DFT results

| Formula | Case | Theory | Remark | Result |
|---|---|---|---|---|
| amorphous Al₂O₃ with 7.2 OH/nm² | reaction O-H* + MoOCl4 → O-MoOCl3* + HCl at a full inhibitor layer of acetic acid (bound by AcOH + OH* → C2H3O2* + H2O; 5.4 per nm²), cell footprint 1.11 nm² | rev-vdW-DF2//r2SCAN+rVV10 | not checked against measurements; one patch of a glass that a learned potential made; the reference layer relaxed to a lower form; the slab has a lower form | transition-state energy (relative to the separated reactants) 2.19 eV; activation barrier (from the adsorbed state) 2.89 eV; shift of the transition-state energy by the inhibitor (inhibited less uninhibited surface, each at its best site) 3.18 eV; reaction energy (from the separated reactants to the adsorbed products) 0.85 eV; reaction energy (from the separated reactants to the separated products) 1.17 eV |
| amorphous SiO₂ with 4.1 OH/nm² | reaction O-H* + RuCp2 → O-Ru(C5H5)* + CpH (RuCp2 = bis(cyclopentadienyl)ruthenium) at a full inhibitor layer of trimethoxy(propyl)silane (bound by Si(nPr)(OMe)3 + H* → SiC5H13O2* + CH4O; 2.8 per nm²), less one molecule per cell,, cell footprint 1.45 nm² | ωB97M-V//r2SCAN+rVV10 | not checked against measurements; one patch of a glass that a learned potential made; the slab has a lower form | transition-state energy (relative to the separated reactants) 1.86 eV; activation barrier (from the adsorbed state) 2.67 eV; shift of the transition-state energy by the inhibitor (inhibited less uninhibited surface, each at its best site) 1.05 eV; reaction energy (from the separated reactants to the adsorbed products) 0.95 eV; reaction energy (from the separated reactants to the separated products) 1.85 eV |
| amorphous Si3N4 with 4.3 NH2 and 4.3 NH per nm² | reaction N-H* + WCl5 → N-WCl4* + HCl at a full inhibitor layer of acetylacetone (enol) (bound by Hacac + NH2* → C5H7O2* + NH3; 3.4 per nm²), 1.16 nm² cell | r2SCAN+rVV10 | not checked against measurements; a structure isn't fully relaxed; from a constrained structure, not a true saddle; its edge-sharing tetrahedra may be unusually reactive; one patch of a glass that a learned potential made; other bonds change too; the slab has a lower form | transition-state energy (relative to the separated reactants) 2.83 eV; activation barrier (from the adsorbed state) 4.52 eV; shift of the transition-state energy by the inhibitor (inhibited less uninhibited surface, each at its best site) 4.27 eV |
| clean (0001) facet of Ru | reaction Ru(C6H6)(chd) → C12H13Ru* + H* (by C-H scission; Ru(C6H6)(chd) = (benzene)(1,3-cyclohexadiene)ruthenium) at a full inhibitor layer of butanethiol (bound by BuSH → C4H9S* + ½ H2; 5.7 per nm²), less one molecule per cell,, cell footprint 1.57 nm² | rev-vdW-DF2//r2SCAN+rVV10 | not checked against measurements; an unconfirmed saddle | transition-state energy (relative to the separated reactants) 1.17 eV; activation barrier (from the adsorbed state) 1.72 eV; shift of the transition-state energy by the inhibitor (inhibited less uninhibited surface, each at its best site) 3.79 eV |